1. bare NiAl(110), MoCl5 adsorbed, 0.92 nm² cell: r2SCAN+rVV10 shortest Cl–Al distance between the molecule and the surface (Cl in the molecule, Al in the surface) 2.30 Å, shortest Mo–Ni distance between the molecule and the surface (Mo in the molecule, Ni in the surface) 2.59 Å, shortest Mo–Al distance between the molecule and the surface (Mo in the molecule, Al in the surface) 3.30 Å, largest Mo-Cl bond stretch on adsorption 11 %, adsorbate net charge from Bader analysis -1.92 e
2. amorphous Al₂O₃ with 7.2 OH/nm², MoCl5 adsorbed on a full inhibitor layer of iodoethane (bound by EtI + H* → C2H5* + HI; 4.5 per nm²), less one molecule per cell,, 1.11 nm² cell: r2SCAN+rVV10 (remark: a better pose may have been missed; one patch of a glass that a learned potential made; the slab has a lower form) shortest Cl–Al distance between the molecule and the surface (Cl in the molecule, Al in the surface) 3.77 Å, height of the precursor Mo atom above the topmost heavy atom of the undisturbed layer 1.5 Å, adsorbate net charge from Bader analysis -0.04 e